Computed values

Within HSE06 hybrid DFT, Magnéli phase Ti6O11 in P-1 is found to have a computed bandgap energy of 1.1 eV. Within r2SCAN+rVV10, Ba5LaSe6 in C2/m is found to have a V/N of 34 Å^3/atom.